Compound	Symmetry	Method	Remark	Energy of mixing from La3InN and La3InC in the Pm-3m structure [meV/atom]
cubic La6In2CN	Fm-3m, No. 225	LDA	doubtful: it includes the strain energy of another functional's geometry	1.188